DFT results

compound & symmetry & case & functional & result \\
\hline
Fe3Ir8 & - & (100) film, about 8 Å thick ({510} on the underlying cubic axes), with Rh for the outermost Ir & GGA-PBEsol & DOS near E_F (about ±0.2 eV) 1.298 states/eV per atom; near-E_F spin polarization -1.68 %; maximum local spin moment 2.733 μ_B \\
(101)-oriented tetragonal AgHfGe2 surface & #129 & 10.7 Å thick film & v2-sregTM & DOS near E_F (about ±0.2 eV) 0.597 states/eV per atom \\